derived from the RPA on the volume (on PBEsol's orbitals) gives Ba2ZrGeO6 (space group Fm-3m) a density by the RPA of 6.73 g/cm³.
derived from the RPA on the volume (on PBEsol's orbitals) gives ilmenite lithium niobate a density by the RPA of 4.43 g/cm³. Experiment gives LiNbO3 (trigonal 3m, R3c) a density of 4.64 g/cm³ (single crystal).